First-principles data

According to r2SCAN meta-GGA, monoclinic Gd2NbO5 [Cm, monoclinic] has a computed smallest valence-to-conduction band separation at the same k-point of 0.95 eV.